{"compound": "Ta2NiRu", "space_group": "#225", "method": "DFT (r2SCAN)", "ρ [g/cm3]": 14.36, "energy above the convex hull of competing phases [meV per atom]": 194, "energy of cohesion [eV/atom]": 6.88, "density of states at the Fermi level [per eV per atom]": 1.00}